PtSnS₂Se₂, two-dimensional structure, ε_biax = +2.4% in plane by RPBE -> hole mass (harmonic mean over directions) 0.507 m_e
BiCuCl₄ in #65 by rVV10+U (remark: doubtful) -> hole mass (harmonic mean over directions) 1.572 m_e